compound	case	theory	remark	result
unsupported (100) nanosheet comprising 8 cationic layers of t-Hf₀.₅Zr₀.₅O₂ (P42/nmc)	indexed on a 3.6 × 3.6 × 5.2 Å cell, Hf and Zr in alternate planes, with 4 H2O taken up on each face per 37 Å² cell	one-shot HSE06 on r²SCAN+rVV10 orbitals and geometries	this method missed its lab check; some molecules are loosely bound and turn easily; sensitive to the arrangement of H; the k-mesh can miss a band edge	ionisation energy (from the bulk band edge, mean of both faces) 8.07 eV
M-phase (P21/c) ZrO₂ (-101) film with 3 layers of metal ions and vacuum on both sides	bare	one-shot HSE06 on r²SCAN+rVV10 orbitals and geometries	not checked against measurements; the film left that phase as it relaxed, and what it became depends on the search; the k-mesh can miss a band edge	ionisation energy (mean of both faces) 7.86 eV; electron affinity (mean of both faces) 2.49 eV; calculated band gap (counting any surface states) 5.37 eV
isolated slab with 8 metal-atom layers built from bulk ferroelectric Pca21 HfO₂ in the (101) orientation	polar axis c, with 3 × (O replaced by 2 F) on each face per 36 Å² cell	one-shot HSE06 on r²SCAN+rVV10 orbitals and geometries	this method missed its lab check; it may have no barrier to the lower form; only metastable; the k-mesh can miss a band edge	ionisation energy (from the bulk band edge, polarization's positive face) 9.64 eV; ionisation energy (from the bulk band edge, polarization's negative face) 11.22 eV